crystal & symmetry & system & theory & remark & result \\
\hline
Ru & P63/mmc & randomly placed Mg atoms on Ru sites, 6.2 per 100 lattice sites, atoms at rest, averaged over directions & r2SCAN + Kubo-Greenwood on PBEsol geometries & - & electrical resistivity in the T → 0 limit 37.5 μΩ·cm; ρ$_{res}$/c (c = defect concentration) 6.0 μΩ cm per % of sites \\
Ru$_{50}$W$_{50}$ with an amorphous structure & - & generated by the melt-quench method, ionic motion neglected & r2SCAN + Kubo-Greenwood on PBEsol geometries & this method missed its lab check on glasses; a learned potential made the glass & resistivity at 0 K 120 μΩ·cm \\